Simulation summary

Q: What does PBEsol ΔSCF on r2SCAN+rVV10 geometries give for a surface W atom (bonded to 10 W, and to Cl of the adsorbate; level with the adsorbate-free surface's top heavy atom; one of 4 alike) beside reacted BCl3 (split into BCl (on W) and 2 × Cl (on W)) on clean W(110) (adsorbate coverage of 0.88 per nm²) (remark: its lab check passed, but had no case like this; other products may be lower)?
A: The binding energy of the W 4f7/2 photoemission line (zero at the Fermi level, calibrated using one measured line) is 31.24 eV and the W 4f7/2 CLS relative to the substrate component is -0.16 eV.